Simulation summary

| Crystal | System | Method | Remark | E_ads for reactive adsorption from the gas phase (negative if exothermic) [eV] |
|---|---|---|---|---|
| MeOH adsorbed on bare diamond(100), with symmetric dimers (2×1) | coverage 0.99 per nm², reacted: split into CH3O (on C) and H (on C), 1 O-H bond opened | HSE06-D3//r2SCAN+rVV10 | the same calculation in r2SCAN+rVV10 missed its lab check; other products may be lower | -3.49 |
| F2 on hydroxylated wz-ZnO(0001) with 5.6 nm⁻² bridging OH | coverage 0.92 per nm², reacted: split into 2 × F (on Zn), 1 F-F bond opened | rev-vdW-DF2//r2SCAN+rVV10 | not checked against measurements; a self-trapped state could be lower; the gap nearly closes, so it's sensitive to the cell and method; the slab has an unscreened polarization field | -3.98 |
| AlMe2(OiPr) adsorbed on GaN(0001), with OH on three in four of the top Ga atoms and H2O on the rest | coverage 0.95 per nm², reacted: AlC5H14O (with H from the surface, on O) | ωB97M-V//r2SCAN+rVV10 | not checked against measurements; the slab has an unscreened polarization field; counts from the monomer, though the vapour can be largely dimers; the surface is metastable, as it has a lower form; other products may be lower | -2.16 |
| BCl3 adsorbed on unpassivated 4H-SiC(11-20) | coverage 0.93 per nm², reacted: split into BCl2 (on C and Si) and Cl (on Si), 1 B-Cl bond opened | ωB97M-V//r2SCAN+rVV10 | the same calculation in r2SCAN+rVV10 missed its lab check; other products may be lower | -3.60 |
| Hf(NMe2)4 adsorbed on bare anatase TiO2(001) | coverage 0.78 per nm², reacted: split into HfC6H18N3 (on O and Ti) and C2H6N (on Ti), 1 Hf-N bond opened | RPBE-D3//r2SCAN+rVV10 | not checked against measurements; the real surface's reconstruction is left out; the surface is metastable, as it has a lower form; other products may be lower | -4.44 |
| Zr(NEtMe)4 adsorbed on Ge(100)-(2×1), with one OH and one H on each dimer, and every OH on the same side of the row | coverage 0.39 per nm², reacted: ZrC12H33N4 (with H from the surface, on O) | r2SCAN+rVV10 | not checked against measurements; other products may be lower | -2.67 |
| WCl6 on Si(100)-(2×1) where every dimer carries one OH on one atom and one H on the other, the OH always on the same side of the row | coverage 0.85 per nm², reacted: WHCl6 (with H from the surface, on Si) | r2SCAN+rVV10 | not checked against measurements; the surface is metastable, as it has a lower form; other products may be lower | -1.28 |
| SiMe3Cl adsorbed on bare β-Si3N4(10-10) | coverage 0.76 per nm², reacted: split into SiC3H9 (on N) and Cl (on Si), 1 Si-Cl bond opened | HSE06-D3//r2SCAN+rVV10 | not checked against measurements; other products may be lower | -4.12 |
| SiHCl3 on hydroxyl-covered β-Ga2O3(010), terminal OH density 5.8 nm⁻², bridging OH density 5.8 nm⁻² | coverage 0.73 per nm², reacted: split into SiHCl2 (on O) and Cl (on Ga), 1 Si-Cl bond opened | r2SCAN+rVV10 | not checked against measurements; other products may be lower | -1.58 |
| O2 adsorbed on zinc-blende ZnS(110) with a H2S layer of one per top Zn, 1/3 split into SH and H | coverage 0.82 per nm², reacted: split into OH2 (with H2 from the surface, on Zn) and O (on S), 1 O-O bond opened | rev-vdW-DF2//r2SCAN+rVV10 | not checked against measurements; other products may be lower | -2.92 |
| CF2 on clean amorphous Al2O3 | coverage 0.90 per nm², reacted: split into CF (on Al and O) and F (on Al), 1 C-F bond opened | HSE06-D3//r2SCAN+rVV10 | not checked against measurements; one small patch, and a learned potential made the glass; other products may be lower | -3.57 |
| atomic N adsorbed on α-cristobalite SiO2(101) with 4.9 Si-H per nm² | coverage 0.61 per nm², reacted: NH (with H from the surface, on Si) | ωB97M-V//r2SCAN+rVV10 | not checked against measurements; other products may be lower | -3.64 |
| SiMe3(NMe2) adsorbed on GaAs(110), with one OH on each top Ga and one H on each top As | coverage 0.74 per nm², reacted: SiC5H16N (with H from the surface, unbound) | RPBE-D3//r2SCAN+rVV10 | not checked against measurements; the surface is metastable, as it has a lower form; other products may be lower | -1.46 |
| SiHCl3/TiN(111) (Ti-terminated, clean) | coverage 1.08 per nm², reacted: split into SiH (on Ti) and 3 × Cl (on Ti), 3 Si-Cl bonds opened | r2SCAN+rVV10 | this method missed its lab check; the slab's magnetism is unchecked; the slab's magnetism is probably much exaggerated; other products may be lower | -8.02 |
| RuO4(ads) on clean Ti(0001) | coverage 0.84 per nm², reacted: split into RuO (on Ti) and 3 × O (on Ti), 3 Ru-O bonds opened | r2SCAN+rVV10 | this method missed its lab check; the slab's magnetism is unchecked; the slab's magnetism is probably much exaggerated; other products may be lower | -19.64 |
| SiH2(NHtBu)2 adsorbed on bare Pt(111) | coverage 0.60 per nm², reacted: split into SiC8H20N2 (on Pt) and 2 × H (on Pt), 2 Si-H bonds opened | r2SCAN+rVV10 | this method missed its lab check; other products may be lower | -4.85 |